DFT results

Calculations on the reaction cyclo[CH2CH2CH2CH2CH2]* → cyclo[CH2CH2CH2CH2CH]* + H* on Si-terminated tetragonal MoSi2(112) with r2SCAN+rVV10//rev-vdW-DF2 (remark: the same calculation in rev-vdW-DF2 missed its lab check) yield a reaction barrier measured from the adsorbed reactant of 1.17 eV and an Ea,app (from the gas-phase reactant) of 0.74 eV.

Calculations on the reaction chd* → cyclo[CH2CHCHCHCHCH]* + H* on Al-terminated RuAl(100) (chd: 1,3-cyclohexadiene) with r2SCAN+rVV10//rev-vdW-DF2 (remark: the same calculation in rev-vdW-DF2 missed its lab check; the program warned about an electronic state) yield a reaction barrier measured from the adsorbed reactant of 1.20 eV and an Ea,app (from the gas-phase reactant) of -0.48 eV.

Calculations on the elementary step BHOC(CF3)(CHC(CF3)(O))* → BH* + hfac* over Ru(0001) (hfac: hexafluoroacetylacetonate) with rev-vdW-DF2 (remark: this method missed its lab check) yield a reaction barrier measured from the adsorbed reactant of 1.13 eV.

Calculations on the decomposition of chemisorbed or physisorbed SiHCl2 to surface-bound SiCl2 and H on Co/Si-terminated CoSi2(110) with r2SCAN+rVV10//rev-vdW-DF2 (remark: the same calculation in rev-vdW-DF2 missed its lab check) yield a reaction barrier measured from the adsorbed reactant of 0.03 eV.

Calculations on HCN* → CN* + H* on Rh(211) with RPBE//rev-vdW-DF2 yield a reaction barrier measured from the adsorbed reactant of 0.34 eV and an Ea,app (from the gas-phase reactant) of -0.97 eV.

With rev-vdW-DF2, we obtain for *HCHO → *HCO + *H on Ir(111) predosed with fluorine to 13.6 atoms nm⁻² (1.03 nm² cell) (remark: this method missed its lab check on clean surfaces' barriers) a reaction barrier measured from the adsorbed reactant of 0.61 eV and a reverse barrier referenced to the products adsorbed separately of 0.93 eV.

With r2SCAN+rVV10//rev-vdW-DF2, we obtain for Mo(NH)(OH)Cl2* → Mo(NH)Cl2* + OH* on the Mo/N-terminated β-Mo2N(001) surface (remark: the same calculation in rev-vdW-DF2 missed its lab check; the program warned about an electronic state) a reaction barrier measured from the adsorbed reactant of 1.24 eV.

With RPBE//rev-vdW-DF2, we obtain for the reaction Rh(PF3)* → Rh* + PF3* on Al/Rh-terminated RhAl(110) a reaction barrier measured from the adsorbed reactant of 1.08 eV.

With optB88-vdW//rev-vdW-DF2, we obtain for the reaction Mo(CH2CHCH2)Cp(CO)* → Mo(CH2CHCH2)(CO)* + (Cp)* on Mo(110) (remark: the same calculation in rev-vdW-DF2 missed its lab check; DFT didn't follow the whole path) a reaction barrier measured from the adsorbed reactant of 0.98 eV.

Calculations on SiClCH3* → CH3* + SiCl* on TiSi(210) (Si-term., b < c < a) with RPBE//rev-vdW-DF2 yield a reaction barrier measured from the adsorbed reactant of 1.47 eV.

Calculations on the reaction Ti(CH3CH(CH3)O)4(NH2)* → Ti(CH3CH(CH3)O)3(NH2)* + CH3CH(CH3)O* on N/Ti-terminated TiN(100) with r2SCAN+rVV10//rev-vdW-DF2 (remark: the same calculation in rev-vdW-DF2 missed its lab check) yield a reaction barrier measured from the adsorbed reactant of 1.43 eV.

With optB88-vdW//rev-vdW-DF2, we obtain for the reaction Mo((CH3)3CN)2(N(CH3)2)2* → Mo((CH3)3CN)2(CH3NCH2)(N(CH3)2)* + H* on Si-terminated Mo3Si(110) (remark: the same calculation in rev-vdW-DF2 missed its lab check) a reaction barrier measured from the adsorbed reactant of 0.86 eV and an Ea,app (from the gas-phase reactant) of -2.32 eV.

Calculations on the elementary step CH3CHCH2N(CH3)CH3* + * → CH3CHCHN(CH3)CH3* + H* on θ-CuAl2(001) with Al termination with rev-vdW-DF2 (remark: this method missed its lab check) yield a reaction barrier measured from the adsorbed reactant of 1.36 eV.

With r2SCAN+rVV10//rev-vdW-DF2, we obtain for the reaction CH3N* → CH2N* + H* on Si-terminated tetragonal WSi2(112) (remark: the same calculation in rev-vdW-DF2 missed its lab check; the surface itself rearranges) a reaction barrier measured from the adsorbed reactant of 1.43 eV.

Calculations on the reaction Ta(NH2)I2* → Ta(NH)I2* + H* on N-terminated ε-TaN(10-11) with rev-vdW-DF2 (remark: this method missed its lab check) yield a reaction barrier measured from the adsorbed reactant of 0.61 eV.

Calculations on the surface reaction BO(ads) → B(ads) + O(ads) on Al-terminated Al3Ta(110) with optB88-vdW//rev-vdW-DF2 (remark: the same calculation in rev-vdW-DF2 missed its lab check) yield a reaction barrier measured from the adsorbed reactant of 1.40 eV.

Calculations on F atom transfer from adsorbed SiCl2F to the Si-terminated C54-TiSi2(111) surface, leaving SiCl2* with r2SCAN+rVV10//rev-vdW-DF2 (remark: the same calculation in rev-vdW-DF2 missed its lab check) yield a reaction barrier measured from the adsorbed reactant of 0.50 eV.

With rev-vdW-DF2, we obtain for the decomposition of chemisorbed or physisorbed CNH to surface-bound CN and H on Si/Ti-terminated Ti5Si3(0001) (remark: this method missed its lab check; the program warned about an electronic state) a reaction barrier measured from the adsorbed reactant of 1.04 eV.

With rev-vdW-DF2, we obtain for SiC* dissociation to C* and Si* on the Al/Ir termination of IrAl(110) (remark: this method missed its lab check) a reaction barrier measured from the adsorbed reactant of 0.51 eV.

With rev-vdW-DF2, we obtain for the elementary step CNH* → NH* + C* on the silicon-terminated (011) surface of IrSi (indexed with b < a < c) (remark: this method missed its lab check) a reaction barrier measured from the adsorbed reactant of 2.27 eV.

With rev-vdW-DF2, we obtain for CNH2* dissociation into NH2* and C* on W(110) (remark: this method missed its lab check) a reaction barrier measured from the adsorbed reactant of 0.94 eV.

With rev-vdW-DF2, we obtain for the decomposition of chemisorbed or physisorbed CH2OH to surface-bound HCHO and H on Al/Co-terminated CoAl(110) (remark: this method missed its lab check) a reaction barrier measured from the adsorbed reactant of 0.66 eV.

Calculations on the reaction CH2CHCHCCH2* → CH2CCHCCH2* + H* on Ni/Si-terminated NiSi(010) (axes b < a < c) with RPBE//rev-vdW-DF2 (remark: only an estimate, as no saddle converged) yield a reaction barrier measured from the adsorbed reactant of 1.06 eV and an Ea,app (from the gas-phase reactant) of -0.87 eV.

Calculations on CO* → C* + O* on Co(0001) with rev-vdW-DF2 (remark: this method missed its lab check) yield a reaction barrier measured from the adsorbed reactant of 2.28 eV and an Ea,app (from the gas-phase reactant) of 0.49 eV.

With RPBE//rev-vdW-DF2, we obtain for cleavage of chlorine from surface-bound SiClOCH3, with SiOCH3 and Cl both staying adsorbed, on NbSi2(10-12) terminated by silicon a reaction barrier measured from the adsorbed reactant of 0.42 eV.

With rev-vdW-DF2, we obtain for Al(C2H5)Cl2* dissociation to Al(C2H5)Cl* + Cl* on the (110) face of the γ phase of TiAl, Al-terminated (remark: this method missed its lab check) a reaction barrier measured from the adsorbed reactant of 0.20 eV and an Ea,app (from the gas-phase reactant) of -1.60 eV.

With rev-vdW-DF2, we obtain for the reaction Hf(N(CH3)2)4(NH)* → Hf(N(CH3)2)4* + NH* on Hf/N-terminated HfN(100) (remark: this method missed its lab check; the program warned about an electronic state) a reaction barrier measured from the adsorbed reactant of 1.94 eV.